Computed values

Formula  Space group  Case  Method  Result
TiPt3Si4  Pm, monoclinic  -1.5% (001) biaxial strain  r²SCAN  longest distance from Si to its first shell of neighbours 2.762 Å; strain normal to the (001) plane 1.593 %
B6N5P  Cm  -1% biaxial strain in the (010) plane  r²SCAN  lattice constant a 9.891 Å; lattice constant b 2.663 Å; lattice constant c 6.356 Å; density 3.426 g/cm³; mean distance to the nearest neighbour 1.588 Å; shortest distance from P to its first shell of neighbours 1.782 Å